DFT results

Nb3Fe10Ga7 (Immm), (130) surface by r²SCAN -> surface energy 2.05 J/m²